{"formula": "WMoIr2Co4", "sg": "Amm2", "xc": "SevenNet-0 (machine-learned potential)", "VRH shear modulus G [GPa]": 60.16, "Young's modulus E in the Hill approximation [GPa]": 167.9, "ν_VRH": 0.395, "vL (polycrystal) [km s⁻¹]": 4.881, "polycrystalline transverse sound velocity [km s⁻¹]": 2.032, "θD from the mean sound velocity [K]": 292.4}
{"formula": "MgB2GeO6", "sg": "R-3", "xc": "DFT-PBEsol", "bulk elastic modulus [GPa]": 162}
{"formula": "Ruddlesden-Popper Ba4Zr3S10", "sg": "I4/mmm", "case": "+1.5% axial strain in the [110] direction", "xc": "DFT (LDA)", "computed smallest valence-to-conduction band gap at the same k-point [eV]": 0.546}
{"formula": "Mg2OS", "sg": "Pmmn", "xc": "optB86b-vdW", "remark": "doubtful: it includes the strain energy of another functional's geometry", "E_form [eV/atom]": -2.2}
{"formula": "Ga3B4N4P3", "sg": "R3m", "xc": "rev-vdW-DF2", "atomic volume [Å^3/atom]": 11}
{"formula": "MgCdY6Sn4", "sg": "P4/mmm", "xc": "DFT (LDA)", "remark": "doubtful: it includes the strain energy of another functional's geometry", "E_form [eV/atom]": -0.6}
{"formula": "Ti3Pt", "sg": "Pm-3n", "case": "under +1.5% shear between [110] and [001]", "xc": "DFT-PBEsol", "density of states N(E) averaged over approximately EF ± 0.2 eV [states/eV per atom]": 1.225, "strain energy per atom [meV/atom]": 0.670, "τ_shear [GPa]": 0.898}
{"formula": "Na2Ba2UO2S4", "sg": "P-1", "case": "+1.5% (001) biaxial strain", "xc": "DFT-r2SCAN", "longest Na bond length in the first coordination shell [Å]": 2.440}
{"formula": "CdZnSe2", "sg": "P4/mmm", "xc": "N12", "bulk elastic modulus [GPa]": 67}
{"formula": "Ba4Ni", "sg": "Fdd2", "case": "-1% biaxial strain in the (001) plane", "xc": "DFT-r2SCAN", "a-axis length [Å]": 14.74, "lattice parameter b [Å]": 15.09, "cell length c [Å]": 9.219, "theoretical density [g/cm³]": 3.939, "nearest-neighbor distance averaged over all atoms [Å]": 3.054, "minimum distance from Ni to its nearest neighbors [Å]": 3.011}
{"formula": "Pt3Ni", "sg": "P4/mmm", "case": "+0.8% axial strain in the [001] direction", "xc": "AM05", "net magnetization [μB/atom]": 0.4}
{"formula": "Ti5NbCu6", "sg": "Immm", "xc": "DFT-PBEsol", "atomic volume [Å^3/atom]": 14}